DFT results

At the r²SCAN level, monoclinic ordered FeI2.5Br0.5 (space group #8) shows a max. atomic spin moment ms of 3.856 μB.
According to r²SCAN, Mg2Cd2HgTe5 (space group Cm) has a conduction-band effective mass of 0.13 m0.
According to HSE, monoclinic Cd1 Cs4 Pb2 Zn1 (space group #12) has a calculated E_gap of 0.66 eV.
At the GGA-PBEsol level, Y2ZnAl (space group P4/mmm) shows a Debye characteristic temperature from elastic data of 335.5 K.
At the PET-MAD-S 1.6 (machine-learned potential) level, tetragonal Ca1 F1 Li1 Se1 (space group #129) (on the lattice of SrLiSeF) shows a Hill-averaged shear modulus GH of 16.70 GPa, a Young's modulus (Voigt–Reuss–Hill average) of 43.12 GPa, a C11 of 81.15 GPa, a C12 of 4.29 GPa, a C13 of 18.21 GPa and a C33 of 65.44 GPa.
According to PET-OMat-S (machine-learned potential), TaReGe (space group P-62m) has a Hill-averaged shear modulus GH of 75.64 GPa, a Young's modulus (Voigt–Reuss–Hill average) of 204.3 GPa, a C11 of 342.8 GPa, a C12 of 175.2 GPa, a C13 of 202.8 GPa and a C33 of 234.7 GPa.
At the r²SCAN level, triclinic Ni2 O10 P2 U1 (space group #2) shows a lowest zone-centre optic mode frequency (negative when imaginary) of 75.60 1/cm.
According to r²SCAN+D3(BJ), monoclinic Cu4 S1 Sb4 Se3 Te4 (space group #6) (-2% biaxial strain in the (001) plane) has a maximum distance from Te to its first-shell neighbors of 2.612 angstrom and an ε⊥ (normal to the (001) plane) of 1.675 %.